r2SCAN+rVV10 predicts that a surface Ti atom (bonded to 6 Si, and to O and C of the adsorbate; 0.1 Å above the adsorbate-free surface's top heavy atom) beside intact adsorbed CO on clean (001) face of TiSi2 in the C54 structure (θ = 0.64 nm⁻²) (remark: the thin slab distorts; the surface is metastable, as it has a lower form) has a shortest bond length Ti-Si of 2.62 Å, a longest bond length Ti-Si of 2.86 Å, a bond length Ti-O (to the adsorbate) of 1.96 Å and a bond length Ti-C (to the adsorbate) of 2.19 Å.